At the GGA-PBEsol level, AuCu2In (P3m1, no. 156) shows a bulk elastic modulus of 119 GPa.

At the LDA level, InGaPAs (R3m) shows a bulk elastic modulus of 74 GPa.

At the GGA-PBEsol level, AlIn2P2As (I-4m2) shows a bulk elastic modulus of 69 GPa.

At the PET-OMAD-S (machine-learned potential) level, Li4Zn4As3P (P-43m) shows a bulk elastic modulus of 61 GPa.

At the GGA-PBEsol level, α-W shows a bulk elastic modulus of 328 GPa. Measurements on it find a bulk modulus of 314 GPa (at low temperature).

At the GGA-PBEsol level, CuAu-ordered Ga0.5Al0.5N (P-4m2, no. 115) shows a bulk elastic modulus of 194 GPa.

At the GGA-PBEsol level, TiAu2In (Fm-3m, no. 225) shows a bulk elastic modulus of 144 GPa.

According to GGA-PBEsol, Ag2CuIn (I-4m2) has a bulk elastic modulus of 113 GPa.